Computed values

compound  symmetry  system  functional  mean distance to the nearest neighbour [Å]  distance between the film's outermost nuclei [Å]  shortest distance between two atoms [Å]
monoclinic Bi2In2Ni3  C2/m, #12  (001) slab, 15.7 Å film  GGA-PBE  2.627  13.47  2.603